First-principles data

r²SCAN+rVV10 run on uncovered, distorted (100) face of TaN in its cubic phase, Cl atom (in ClSn; bonded to Sn, and to Ta of the surface) of reacted SnCl4 (split into Cl2Sn (on Ta) and 2 × Cl (on Ta)), θ = 0.65 nm⁻² (remark: the thin slab distorts; the surface is metastable, as it has a lower form; other products may be lower) finished: bond length d(Cl-Sn) = 2.79 Å, length of the Cl-Ta bond to the substrate = 2.48 Å, height h above the top non-H atom of the adsorbate-free slab = 1.9 Å
r²SCAN+rVV10 run on α-Al2O3 (0001) (hydroxylated, bridging OH: 15.3 nm⁻²), Cl atom (bonded to Sn; accepting 2 H bonds from O; one of 2 alike) of intact adsorbed SnCl2, θ = 0.73 nm⁻² finished: bond length d(Cl-Sn) = 2.60 Å, min. accepted H-bond length (H···A, donor O) = 2.23 Å, height h above the top non-H atom of the adsorbate-free slab = 2.7 Å